Crystal & Symmetry & Case & Method & Remark & Result \\
\hline
Zr5Zn2Sn & Fmmm & neutral Zr-on-Zn antisite, 32-atom cell & BEEF-vdW & - & near-Fermi-level density of states (DOS, window half-width ≈ 0.4 eV) 1.157 states/eV per atom \\
tetragonal MgZr9In2 & P4/mmm, #123 & neutral H_i center, 24-atom supercell & HSE12s & - & near-Fermi-level density of states (DOS, window half-width ≈ 0.4 eV) 0.738 states/eV per atom \\
orthorhombic manganese monoboride (MnB) & Cmcm, #63 & Ti_Mn center, 1 in every 12 substituted & HSE & - & near-Fermi-level density of states (DOS, window half-width ≈ 0.4 eV) 0.293 states/eV per atom; electron spin polarization in an energy window around E_F -12.25 %; total magnetization of the cell 33.73 Bohr magnetons; maximum atom-resolved spin moment 3.400 Bohr magnetons \\
orthorhombic BaCa2Au2 & Cmc21, #36 & - & MS2 & - & near-Fermi-level density of states (DOS, window half-width ≈ 0.4 eV) 0.694 states/eV per atom \\
monoclinic ordered Zr0.5Ti1.5B & Cm, #8 & - & r²SCAN & - & near-Fermi-level density of states (DOS, window half-width ≈ 0.4 eV) 0.769 states/eV per atom; G_H 95.52 GPa; aggregate Young's modulus Y (VRH) 235.8 GPa; mixing energy relative to Zr2B and Ti2B in the C2/m structure 44.29 meV/atom; Voigt-Reuss-Hill Poisson ratio ν_VRH 0.234; polycrystalline longitudinal elastic wave velocity v_l 7.373 km/s \\
trigonal Pd6Sb2P & P31m, #157 & neutral V_Pd center (12-fold site), 27-atom supercell & OFR2 & - & near-Fermi-level density of states (DOS, window half-width ≈ 0.4 eV) 0.533 states/eV per atom \\
LaScGa2 & Fm-3m & neutral Ga vacancy, 32-atom cell & HSE12 & - & near-Fermi-level density of states (DOS, window half-width ≈ 0.4 eV) 0.400 states/eV per atom \\
tetragonal ScZrTi2P2 & I4mm, #107 & neutral Ti_i center, 30-atom supercell & mBEEF & - & near-Fermi-level density of states (DOS, window half-width ≈ 0.4 eV) 0.730 states/eV per atom \\
GaMgBi2 & P4/mmm & - & LAK & doubtful & near-Fermi-level density of states (DOS, window half-width ≈ 0.4 eV) 0.438 states/eV per atom \\
Sc4Sb3Se & Cmmm & Sn substituting for Sb (site 1 of 2), 1 in 12 & HSEsol & - & near-Fermi-level density of states (DOS, window half-width ≈ 0.4 eV) 0.220 states/eV per atom \\
TiAl3-type VPt3 & - & In_V center, 1 in every 9 substituted & r²SCAN & - & near-Fermi-level density of states (DOS, window half-width ≈ 0.4 eV) 0.861 states/eV per atom; electron spin polarization in an energy window around E_F 32.24 % \\
hexagonal Y4ZnN3 & P63/mmc, #194 & - & r²SCAN & - & near-Fermi-level density of states (DOS, window half-width ≈ 0.4 eV) 0.393 states/eV per atom \\
hexagonal ScZn2 & P63/mmc, #194 & Mg_Zn center (6-fold site), 1 in every 24 substituted & GGA-PBEsol & - & near-Fermi-level density of states (DOS, window half-width ≈ 0.4 eV) 0.867 states/eV per atom \\
orthorhombic Nb3WMo2 & Cmmm, #65 & neutral V_Nb center (next to 6 Mo and 2 Nb), 24-atom supercell & GGA-PBEsol & - & near-Fermi-level density of states (DOS, window half-width ≈ 0.4 eV) 0.797 states/eV per atom \\
monoclinic Ba3Mg3Au6ZnCd2 & C2, #5 & - & r²SCAN & - & near-Fermi-level density of states (DOS, window half-width ≈ 0.4 eV) 0.459 states/eV per atom; mixing energy relative to BaMgAu2Zn and BaMgAu2Cd in the C2 structure 7.277 meV/atom \\
monoclinic Sn5PbSe8 & C2/m, #12 & - & DFT-LDA & - & near-Fermi-level density of states (DOS, window half-width ≈ 0.4 eV) 0.499 states/eV per atom \\
tetragonal dizirconium silicide (Zr2Si) & I4/mcm, #140 & Ti_Zr center, 1 in every 16 substituted & SCAN & - & near-Fermi-level density of states (DOS, window half-width ≈ 0.4 eV) 0.559 states/eV per atom \\
Hf2TiInC & P2/m & - & r²SCAN & - & near-Fermi-level density of states (DOS, window half-width ≈ 0.4 eV) 0.625 states/eV per atom \\
tetragonal WRu2Ga & P4/mmm, #123 & - & r²SCAN+SOC & - & near-Fermi-level density of states (DOS, window half-width ≈ 0.4 eV) 0.585 states/eV per atom \\
hexagonal MgCr6P4 & P-6m2, #187 & - & HISS & - & near-Fermi-level density of states (DOS, window half-width ≈ 0.4 eV) 0.256 states/eV per atom; electron spin polarization in an energy window around E_F -48.19 %; maximum atom-resolved spin moment 2.537 Bohr magnetons \\
NiAs-type PtSn & P63/mmc, #194 & - & HSE & - & near-Fermi-level density of states (DOS, window half-width ≈ 0.4 eV) 0.279 states/eV per atom \\
tetragonal MnCoPd3Ni3 & P4mm, #99 & - & DFT-LDA & - & near-Fermi-level density of states (DOS, window half-width ≈ 0.4 eV) 1.276 states/eV per atom; electron spin polarization in an energy window around E_F -45.75 %; maximum atom-resolved spin moment 3.335 Bohr magnetons \\
La8Rh3Co & R-3m & - & GGA-PBEsol & - & near-Fermi-level density of states (DOS, window half-width ≈ 0.4 eV) 0.976 states/eV per atom \\
La6Te3SeS2 & C2/m & - & HSE & - & near-Fermi-level density of states (DOS, window half-width ≈ 0.4 eV) 0.348 states/eV per atom \\
TaNbNi & Fmmm & Mn substituting for Ni, 1 in 12 & r²SCAN & - & near-Fermi-level density of states (DOS, window half-width ≈ 0.4 eV) 0.926 states/eV per atom \\
tetragonal TiIrAl5 & P4/mmm, #123 & - & WC & - & near-Fermi-level density of states (DOS, window half-width ≈ 0.4 eV) 0.444 states/eV per atom \\
K2HfTaO6 & Fm-3m & neutral Hf vacancy, 40-atom cell & OFR2 & - & near-Fermi-level density of states (DOS, window half-width ≈ 0.4 eV) 0.762 states/eV per atom \\
B2 TiCo & - & - & MS-PBEl & - & near-Fermi-level density of states (DOS, window half-width ≈ 0.4 eV) 0.643 states/eV per atom; electron spin polarization in an energy window around E_F 58.76 %; maximum atom-resolved spin moment 1.307 Bohr magnetons \\
tetragonal Zr4NbGa3 & I4/mcm, #140 & - & vdW-DF3-opt1 & - & near-Fermi-level density of states (DOS, window half-width ≈ 0.4 eV) 0.982 states/eV per atom \\
rhombohedral La4Zn3Ga & R-3m, #166 & - & DFT-LDA & - & near-Fermi-level density of states (DOS, window half-width ≈ 0.4 eV) 0.897 states/eV per atom \\
Ba3Ir4Ge4 & I-42m & Ru substituting for Ir, 1 in 12 & rMS-RPBEl & - & near-Fermi-level density of states (DOS, window half-width ≈ 0.4 eV) 0.561 states/eV per atom \\
orthorhombic Sc3AlO & Pmmm, #47 & - & HSE & - & near-Fermi-level density of states (DOS, window half-width ≈ 0.4 eV) 0.408 states/eV per atom; G_H 43.21 GPa; aggregate Young's modulus Y (VRH) 113.0 GPa; Voigt-Reuss-Hill Poisson ratio ν_VRH 0.308; polycrystalline longitudinal elastic wave velocity v_l 6.728 km/s; aggregate shear-wave velocity V_S 3.543 km/s \\